Simulation summary

| Compound | Case | Method | Remark | ¹⁷O quadrupole coupling constant (C_Q) [MHz] |
|---|---|---|---|---|
| a-InGaZnO (In:Ga:Zn = 1:1:2) | O atom (bonded to 3 In and 1 Zn; 2.79 Å from the defect) at an O vacancy holding two H (charge +2; as one H on metal and a hydroxyl; the missing O was bonded to 3 In and 1 Zn; nearest metals Zn at 1.9 Å, In at 2.0 Å, In at 2.3 Å, In at 2.9 Å and Zn at 3.7 Å) | LAK on r²SCAN geometries | such values missed their lab check; a learned potential made the glass | 2.90 |